formula; case; theory; remark; average interatomic distance in the bonds that stretch [Å]
otherwise H-covered Si(110); band of the Si-H stretch of SiH bonded to three Si (2 modes per cell) at the reacting site after the step Cl* + H* → HCl(g) (at two bonded surface atoms (Si-Cl and Ge-H)), 1.3 nm² cell; PBEsol; the product may have lower forms; 1.509
SiO2 (amorphous, surface OH: 4.1 nm⁻²); "band of the Si-O stretch of O bonded to Hf and Si (mixed with the Si-O stretch of OH bonded to Si; motion of the slab's own bonds; the higher in wavenumber of 2 such; one mode per cell) at the reacting site after the step O-H* + O-Hf(C5H5)(NMe2)2* → (O)2Hf(C5H5)(NMe2)* + HNMe2 (earlier: HfCp(NMe2)3 binds at O-H and loses NMe2 as HNMe2), 1.5 nm² supercell"; PBEsol; "one small patch, and a learned potential made the glass; the product may have lower forms"; 1.629